Q: What does r²SCAN+rVV10 give for Se3Sn (space group P2_1/m, monoclinic) (remark: may be too low, without LO-TO splitting)?
A: The upper limit of the phonon spectrum is 343 cm⁻¹.